Computed values

HSE06 on r2SCAN+rVV10 geometries gives Ca-doped m-ZrO2 (space group P21/c), 3.12 cat.% Ca, with 1.56% compensating and 1.56% uncompensated vacancies on the O sites (relaxed lattice parameters and positions (zero stress), one Zr31CaO62 SQS, no configurational averaging) (remark: not checked against measurements) an E_HOMO − E_HOMO(polar Pca2_1 phase), anion-aligned of -0.17 eV and an E_CBM − E_CBM(polar Pca21 phase), aligned at the anions of -0.12 eV.
ωB97M-V//r2SCAN+rVV10 predicts that the reaction [C4H10O3P]* + Mo(cht)(CO)3 → [C4H10O3P]Mo(cht)(CO)2* + CO (Mo(cht)(CO)3 = tricarbonyl(cycloheptatriene)molybdenum) at a full inhibitor layer of butylphosphonic acid (bound by BuPO3H2 + OH* → PC4H10O3* + H2O; 3.4 per nm²) on amorphous SiO2 with 4.1 OH per 100 Å² of surface (1.45 nm² surface unit cell) (remark: not checked against measurements; a spectator ligand has slipped on or left its metal; an unconfirmed saddle; one patch of a glass that a learned potential made; the slab has a lower form) has a transition-state energy relative to the separated reactants of 0.72 eV and an ETS − EIS, with the adsorbed state as initial state (IS) of 1.54 eV.
DFT (r2SCAN) gives an N vacancy near the interface of Si3N4 on the polar faces of GaN (5.5 Å into the amorphous Si3N4 from interface 1, the Ga face, (0001), of GaN against Si3N4, at a site bonded to 3 Si, Fermi level at the VBM of GaN, against N2 molecules) (remark: one site in one model; includes a wider rearrangement of the stack; the defect moves or rebonds away from this site; not converged with the cell's size; not checked against measurements) a defect formation energy in charge state -1 of 4.07 eV.
DFT (r2SCAN) predicts that interstitial H next to interstitial O in diamond cubic Si (space group Fd-3m) (charge +1) (remark: such values missed their lab check; one k-point can split like atoms by about 0.3 eV; the frozen core may make Si's shifts 10 to 20% too large) has a Si 2p BE(defective) − BE(pristine), initial state only, 2-atom mean for the lower-valued of 2 kinds of site at 3.9 Å from the defect centre of 0.07 eV, an initial-state ΔEB(Si 2p) w.r.t. perfect crystal (avg. of 2 atoms at r = 3.9 Å from defect center, higher-valued of 2 site types at this r) of 0.37 eV, a defect-induced change in the 2p binding energy of one silicon atom 4.1 Å from the center of the defect (initial-state model, relative to the perfect crystal) of 0.32 eV, a defect-induced change in the 2p binding energy of one silicon atom 4.3 Å from the center of the defect (initial-state model, relative to the perfect crystal) of 0.33 eV, an initial-state Si 2p core-level binding-energy shift relative to the perfect crystal (single atom 4.4 Å from the defect center, lower value of the 2 inequivalent sites at that distance) of 0.18 eV and an initial-state ΔEB(Si 2p) w.r.t. perfect crystal (one atom at r = 4.4 Å from defect center, higher-valued of 2 site types at this r) of 0.33 eV.
RPBE//rev-vdW-DF2 predicts that the surface reaction Mo(NH2)(OH)(ads) → MoO(NH2)(ads) + H(ads) on the Mo/N-terminated (001) plane of β-Mo2N (remark: this method puts whole depositions too far uphill; the program warned about an electronic state) has an energy change of the surface reaction, each species adsorbed on its own of -0.70 eV.
HSE06//r2SCAN+rVV10 predicts that a rearranged, initially bare monoclinic HfO2(001) surface at an adsorbed HF coverage of 8.5 nm⁻² (surface unit cell of 1.05 nm²) (remark: a rebuilt layer, which a real surface needn't reach) has a vacuum level offset between the modified and unmodified surfaces (modified minus unmodified), referenced to the bulk-like region of the slab of -0.45 eV.
ωB97M-V//ωB97X-D3(BJ) gives dissociative electron attachment to gas-phase WF2(NH2) yielding F⁻ and WF(NH2) (remark: not checked against measurements; a ground state's spin is unsure) a reaction threshold energy from thermochemistry at 0 K of 2.36 eV.
harmonic transition-state theory on RPBE//rev-vdW-DF2 gives the bond-breaking step HCOOH* → HCOO* + H* on bromine-precovered molybdenum (110), 5.3 Br nm⁻² (1.12 nm² surface supercell) (remark: the layer rearranges into a higher form than its reference, and a lower one may exist; any barrier to entering the layer is left out) a log10 of the reactive sticking coefficient at 300 °C, neglecting site blocking by the layer of -6.7.